First-principles data

formula  space group  system  method  theoretical direct gap Eg,dir [eV]
Al4 As1 P1 Sb2  Pm, no. 6  under 4.5 GPa  HSE06@PBE  1.232